P on the Si site at the (114)[1$\bar{1}$0] symmetric tilt grain boundary in C11b WSi$_2$, substituting for Si 0.7 Å from the boundary plane, one solute atom per 0.82 nm² | DFT (r2SCAN) (remark: not checked against measurements) | segregation energy relative to a substitutional site in bulk WSi$_2$ (negative = favorable segregation): -0.40 eV